First-principles data

According to r²SCAN, neutral antisite Mg on the Cu sublattice (Mg$_\text{Cu}$) (site 4 of 4) in Cu$_8$Mg$_3$Y [Cm] (36-site supercell) has an average outward movement of the atoms coordinating the defect site of 0.067 Å and a maximum change in position of a host atom of 0.086 Å.
According to GGA-PBEsol, Al$_6$Au$_3$Sr$_2$ (10$\bar{1}$0) [P$\bar{6}$2m] (thickness t = 6.9 Å) has a work function of 3.54 eV.
At the DFT-LDA level, N$_2$SbU$_2$ (11$\bar{2}$0) [P$\bar{3}$m1] (thickness t = 7.6 Å) shows an electronic DOS in a window of about ±0.2 eV centered on the Fermi energy of 2.159 states/eV per atom, a spin polarization near the Fermi level of 77.54 % and a largest atomic spin magnetic moment of 1.059 μ_B.
At the HSE level, a slab cut parallel to the (10$\bar{1}$1) plane of Nb$_2$Ni$_6$Ta$_5$ (roughly 8 angstroms thick, using the ordered phase's crystallographic axes, outermost niobium atoms replaced by titanium) shows a total magnetic moment per atom of 0.28 μB per atom.
According to HISS, ordered Sn$_{0.5}$Si$_2$Ge$_{1.5}$C [Cm] has an electronic DOS in a window of about ±0.4 eV centered on the Fermi energy of 0.100 states/eV per atom.
At the GGA-PBEsol level, O$_4$SrW (110) [Cmc2$_1$] (thickness t = 3.7 Å) shows a surface formation energy of 0.43 J/m2.
According to HSE, Ag3AuIn8 [Ibam] has a computed energy gap of 0.00 eV.
At the DFT-LDA level, neutral antisite Ag on the Cu sublattice (Ag$_\text{Cu}$) (site 2 of 3) in AgCu$_3$Zn$_4$ [P4/mmm] (supercell size: 32 atoms, reference: pure elements) (remark: doubtful: it includes the strain energy of another functional's geometry) shows a defect formation energy of -0.23 eV.
At the HSE level, a neutral Al-on-As antisite (site 4 of 4) in GaAl7As4Sb4 [R3m] (48-atom cell) (remark: doubtful: the moment doesn't fit the electron count, so bands are partly filled on this k-mesh) shows a computed max. energy gap near E$_F$ of 0.520 eV, a computed energy gap between occupied and unoccupied states of 0.000 eV, a net spin magnetisation per cell of 1 μ_B and a largest atomic spin magnetic moment of 0.089 μ_B.
According to HSE, a Cl-for-O substitution (Cl$_\text{O}$) in CuO$_4$S [P$\bar{4}$2c] (1 out of 16) has a net spin magnetisation per cell of 1 μ_B and a largest atomic spin magnetic moment of 0.802 μ_B.
At the r²SCAN level, Co$_4$FePt [P6/mmm] shows a C13 of 126.5 GPa, a C33 of 378.2 GPa, a C44 of 4.75 GPa, a largest atomic spin magnetic moment of 3.069 μ_B, a Hill-averaged Poisson ratio of 0.406 and an isotropic aggregate V$_P$ of 4.744 km s⁻¹.
At the r²SCAN level, a Ni-for-Pd substitution (Ni$_\text{Pd}$) in PdV$_7$ [I4/mmm] (1 out of 4) shows an electronic DOS in a window of about ±0.4 eV centered on the Fermi energy of 1.029 states/eV per atom.
According to rVV10, AlSiTe [R-3m] has an orientationally averaged effective hole mass (harmonic average) of 0.280 m_e.
According to HSE, a slab cut parallel to the (10$\bar{1}$1) plane of Pt$_2$Sn$_5$ (roughly 8 Å in thickness, outermost Sn sites occupied by Ga) has an electronic DOS in a window of about ±0.2 eV centered on the Fermi energy of 0.417 states/eV per atom.
According to TM, AgPd$_2$Sr$_2$ (100) [P4/mbm] (thickness t = 7.4 Å) (remark: doubtful) has an electronic DOS in a window of about ±0.2 eV centered on the Fermi energy of 0.368 states/eV per atom.
According to EV93, ordered Si$_{0.25}$Ge$_{0.75}$S [C2] (remark: doubtful) has an electron effective mass m* of 0.22 m_e.
At the SCAN level, the (11-20) surface of Mg2SeTe [R-3m] (8.0 Å film) shows an electron affinity of 3.57 eV.
According to r²SCAN, Ga$_5$InMg$_6$ [C2/m] has a heat of formation of -0.12 eV per atom.
At the r²SCAN level, an Al-for-C substitution (Al$_\text{C}$) (next to 2 Ge and 2 Sn) in ordered Sn$_{0.5}$Ge$_{2.5}$C [Cm] (1 out of 8) shows a substitutional energy of 0.16 eV.
At the r²SCAN level, Ba$_2$H$_6$Mg [P$\bar{3}$m1] shows a median of the optical transition energies of 6.499 eV.
At the GGA-PBEsol level, a neutral vacant C site (Vac$_\text{C}$) in C$_2$GaNb$_4$P [P$\bar{6}$m2] (32-site supercell) shows an electronic DOS in a window of about ±0.4 eV centered on the Fermi energy of 0.419 states/eV per atom.
At the HSE level, GeY (100) [Pnma] (thickness t = 11.8 Å) (remark: doubtful: it includes the strain energy of another functional's geometry) shows a surface formation energy of 1.63 J/m2.
According to rVV10, Fe$_2$Ge$_3$Mn$_3$ [Fmmm] has a S-wave velocity of the polycrystalline material of 3.375 km s⁻¹ and a Debye temperature Θ$_D$ from the average sound velocity of 488.4 K.
According to DFT-LDA, a neutral Ge vacancy (next to 2 Si and 2 Sn) in SnSiGe2 [Pm] (32-atom cell, from the pure elements) (remark: doubtful: it includes the strain energy of another functional's geometry) has a defect formation energy of 2.36 eV.
According to r2SCAN+D4, a neutral vacant P site (Vac$_\text{P}$) (site 6 of 8) in ordered In$_{0.25}$Ga$_{0.625}$Al$_{0.125}$P [P3m1] (48-site supercell) (remark: doubtful) has a net spin magnetisation per cell of 1 μ_B.
According to MVS, a Ge-for-Al substitution (Ge$_\text{Al}$) in Al$_2$CaCu$_2$ [I4/mmm] (1 out of 10) has an electronic DOS in a window of about ±0.4 eV centered on the Fermi energy of 0.410 states/eV per atom.
At the HSE06+D3 level, a two-dimensional crystal of BrPoRh [C2/m] (2L) shows an electron affinity of 3.83 eV.
At the DFT-LDA level, the (11-20) surface of α-Ga2O3 [R-3c] (7.5 Å film) shows a VBM depth below vacuum of 7.46 eV.
At the rVV10 level, a two-dimensional crystal of SSeZr [P2/m] (3L) shows a VBM depth below vacuum of 5.98 eV.
At the GGA-PBEsol level, TaTi$_3$W$_4$ (010) [Cmm2] (thickness t = 9.0 Å) shows a surface formation energy of 2.77 J/m2.
At the HSE level, a slab cut parallel to the (001) plane of Ca$_8$Mg$_2$Rh (roughly 13 angstroms thick, using the ordered phase's crystallographic axes, outermost calcium atoms replaced by barium) shows an electronic DOS in a window of about ±0.2 eV centered on the Fermi energy of 0.788 states/eV per atom.
According to HSE06+D3(BJ), a two-dimensional crystal of ordered InSbS$_{1.5}$Te$_{1.5}$ [Pm] (2L) (remark: doubtful) has a work function of 5.26 eV.